Calculated properties

Formula	Symmetry	System	Theory	Remark	Result
BaCd2AgSi	I4mm	-	DFT-LDA	-	atomic volume 23.1 Å^3/atom
AuCdAs	P3m1	-	DFT (PBEsol)	-	theoretical E_gap 0.00 eV
BeCdGe2Bi4	I-4	on the lattice of BeCdSn2Bi4	DFT (PBEsol)	without LO-TO splitting	maximum zone-center phonon frequency (no LO-TO splitting) 351 1/cm
Ca2InSbO6	C2/m	biaxial ε_∥ = +1.6%, (100) plane	r²SCAN+D3(BJ)-ATM	-	direction-averaged optical dielectric constant 3.911; long-wavelength refractive index n_∞ averaged over polarisation directions 1.978
InGa5N6	P3m1	-	DFT-LDA	doubtful: it includes the strain energy of another functional's geometry	enthalpy of formation -0.66 eV atom⁻¹
Ti2N2S	I4/mmm	-	SG4	without LO-TO splitting	maximum zone-center phonon frequency (no LO-TO splitting) 651 1/cm
ordered Si0.5Ge0.5S2	I41/a	-	rVV10	-	bulk modulus B_0 36 GPa
SrMgGa3	I-4m2	on the lattice of SrMgAl3	DFT (PBEsol)	-	mean density of states in a window of roughly ±0.2 eV centred on E_F 0.274 states/eV per atom
In2B2PSb3	P3m1	-	DFT (r2SCAN)	-	theoretical E_gap 0.00 eV
Ti2VMoN2	Imm2	under uniaxial strain of -3% in the [001] direction, other dimensions fixed	hybrid DFT (HSE06)	-	theoretical E_gap 0.00 eV
ordered CsLaS0.5Se1.5	P3m1	biaxial ε_∥ = -0.75%, (0001) plane	DFT (r2SCAN)	-	strain energy 0.899 meV/atom; half-trace of the in-plane stress tensor (compression negative) -0.546 GPa
CaNi2PdZn2	P-3m1	-	HSE03	-	elastic stiffness coefficient c33 86.17 GPa; elastic stiffness coefficient c44 23.39 GPa; ν_H 0.313; longitudinal wave speed c_L in a polycrystal 4.282 km s⁻¹; polycrystalline shear wave velocity 2.234 km s⁻¹; θ_D from elastic constants 293.7 K
SiSn	Pmma	+3.6% biaxial strain in the (001) plane, other dimensions held	DFT (r2SCAN)	-	average nearest-neighbour interatomic distance 2.587 Å; minimum first-shell coordination distance d_min of Si 2.512 Å; longest Si–X distance (X = first-shell neighbor) 2.662 Å
InPCl6	P312	-	r²SCAN+D3(BJ)	-	atomic volume 25.3 Å^3/atom
SrMgF4	I41/a	-	DFT (PBEsol)	-	electron effective mass 0.52 m_0
PbPtS3Te	P3m1	-	rVV10	-	bulk modulus B_0 41 GPa
VS	Pnma	biaxial ε_∥ = -0.5%, (001) plane	CHGNet 0.3.0 (machine-learned potential)	without LO-TO splitting	maximum zone-center phonon frequency (no LO-TO splitting) 409 1/cm
BeHg4STe4	Imm2	-	PET-OMat-S (machine-learned potential)	-	atomic volume 31.5 Å^3/atom
CdSO4	Pmn21	on the lattice of MgSO4	DD-r²SCANH	-	theoretical E_gap 7.97 eV
TaRhNiAu	I-4m2	-	DFT (PBEsol)	-	bulk modulus B_0 249 GPa
Mg2ScNi3	P4/mmm	-	hybrid DFT (HSE06)	-	enthalpy of formation -0.29 eV atom⁻¹
ScPdIn5	P4/mmm	-	PET-OMAD-S (machine-learned potential)	-	atomic volume 21.8 Å^3/atom
3R-YCuO2	-	-	DFT (PBEsol)	-	atomic volume 15.1 Å^3/atom
MgCuO2	Cmme	under uniaxial strain of -3% in the [010] direction	DFT (r2SCAN)	-	atomic volume 9.3 Å^3/atom
NbZrCN	R3m	lattice parameters set to VZrCN values	PET-OMat-S (machine-learned potential)	-	frequency of the lowest Γ-point optical mode (negative values denote imaginary frequencies) 187.5 1/cm
Ta4CuNi2	Cmmm	-	SevenNet-l3i5 (machine-learned potential)	-	bulk modulus B_0 218 GPa
MgCu	Cmcm	-	DFT-LDA	-	atomic volume 15.1 Å^3/atom
ZnAl2B6	P6/mmm	lattice parameters set to MgAl2B6 values	DFT-LDA	-	mean density of states in a window of roughly ±0.2 eV centred on E_F 0.105 states/eV per atom
InAl2N3	I-4m2	under uniaxial strain of +3% in the [110] direction	DFT (r2SCAN)	-	atomic volume 12.1 Å^3/atom
Ba2TiOS3	Immm	lattice parameters set to Ba2HfOS3 values	r²SCAN+D3(BJ)	without LO-TO splitting	maximum zone-center phonon frequency (no LO-TO splitting) 359 1/cm
CaAg2Se2	P-3m1	-	PET-OMAD-S (machine-learned potential)	without LO-TO splitting	maximum zone-center phonon frequency (no LO-TO splitting) 187 1/cm
WTi5	R32	-	DFT-LDA	-	enthalpy of formation 0.08 eV atom⁻¹